At the HSE06 on r²SCAN geometries level, a Ga atom (bonded to 4 O; 2.38 Å from the defect) at interstitial H (charge +1; as a hydroxyl; nearest metals Ga at 2.4 Å, Ga at 2.4 Å, Ga at 2.8 Å, Zn at 2.9 Å and Ga at 3.0 Å) in amorphous mixed oxide of indium, gallium and zinc in the atomic proportions 1:4:1 (remark: such values missed their lab check; a learned potential made the glass) shows a ⁷¹Ga quadrupolar coupling constant C_Q of -20.0 MHz.
At the LAK on r²SCAN geometries level, a Ga atom (bonded to 5 O; to 4 O without the defect; 2.64 Å from the defect) at interstitial H (charge -1; as a hydroxyl; nearest metals Ga at 2.4 Å, In at 2.6 Å, Ga at 2.6 Å, Ga at 2.9 Å and In at 3.2 Å) in amorphous ternary oxide containing indium and gallium in a mole ratio of 1 to 5 (remark: such values missed their lab check; a learned potential made the glass; metals trap two of the electrons, and in HSE06 such forms are almost never as stable as charge +1; includes a lasting rearrangement of the glass) shows a ⁷¹Ga quadrupolar coupling constant C_Q of 13.2 MHz.
According to DFT-r2SCAN, a Ga atom (bonded to 4 O; 3.90 Å from the defect) at interstitial H (charge +1; as a hydroxyl; nearest metals Zn at 2.3 Å, Ga at 2.4 Å, Ga at 2.9 Å, Zn at 3.0 Å and Ga at 3.1 Å) in amorphous ternary oxide containing gallium and zinc in a mole ratio of 2 to 1 (remark: such values missed their lab check; a learned potential made the glass; includes a lasting rearrangement of the glass) has a ⁷¹Ga quadrupolar coupling constant C_Q of 22.4 MHz and an asymmetry parameter of the nuclear quadrupole interaction of 0.04.
At the LAK on r²SCAN geometries level, a Ga atom (bonded to 4 O; to 5 O without the defect; 2.34 Å from the defect) at an O vacancy with one H 2.8 Å away (charge -1; as H on metal; the missing O was bonded to 3 Ga; the metals nearest to the vacant site are Ga at 1.5 Å, Ga at 1.6 Å, Ga at 2.3 Å, Ga at 2.9 Å and Ga at 3.1 Å) in amorphous Ga-Zn oxide (Ga:Zn = 5:1) (remark: such values missed their lab check; a learned potential made the glass; metals trap two of the electrons) shows a ⁷¹Ga quadrupolar coupling constant C_Q of 24.1 MHz.
At the DFT-r2SCAN level, a Ga atom (bonded to 4 O; 3.29 Å from the defect) at interstitial H (charge -1; as a hydroxyl; nearest metals Zn at 2.5 Å, Zn at 2.6 Å, Zn at 3.0 Å, Ga at 3.0 Å and Zn at 3.2 Å) in amorphous ternary oxide containing gallium and zinc in a mole ratio of 1 to 1 (remark: such values missed their lab check; a learned potential made the glass; metals trap two of the electrons) shows a ⁷¹Ga quadrupolar coupling constant C_Q of 7.3 MHz and an asymmetry parameter of the nuclear quadrupole interaction of 0.88.
At the DFT-r2SCAN level, a Ga atom (bonded to 6 O; 3.80 Å from the defect) at interstitial H (charge -1; as a hydroxyl; nearest metals Ga at 2.3 Å, Ga at 2.5 Å, Ga at 2.5 Å, Ga at 2.6 Å and In at 3.0 Å) in amorphous ternary oxide containing indium and gallium in a mole ratio of 1 to 2 (remark: such values missed their lab check; a learned potential made the glass; metals trap two of the electrons, and in HSE06 such forms are almost never as stable as charge +1; includes a lasting rearrangement of the glass) shows a ⁷¹Ga quadrupolar coupling constant C_Q of -11.0 MHz and an asymmetry parameter of the nuclear quadrupole interaction of 0.45.
At the LAK on r²SCAN geometries level, a Ga atom (bonded to 4 O at 1.84 to 1.92 Å) (the higher in coupling of 2 such) in amorphous mixed oxide of indium, gallium and zinc in the atomic proportions 2:3:1 (undefected host, quenched structure no. 7) (remark: such values missed their lab check; a learned potential made the glass; the sign means little, as η is near 1) shows a ⁷¹Ga quadrupolar coupling constant C_Q of 19.0 MHz.
According to LAK on r²SCAN geometries, a Ga atom (bonded to 4 O; to 5 O without the defect; 2.07 Å from the defect) at an O vacancy holding one H (charge +1; as H on metal; the missing O was bonded to 3 Ga; nearest metals Ga at 1.9 Å, Ga at 2.1 Å, Ga at 2.1 Å, Ga at 3.0 Å and Ga at 3.2 Å) in amorphous Ga2O3 (remark: such values missed their lab check; a learned potential made the glass) has a ⁷¹Ga quadrupolar coupling constant C_Q of -24.2 MHz.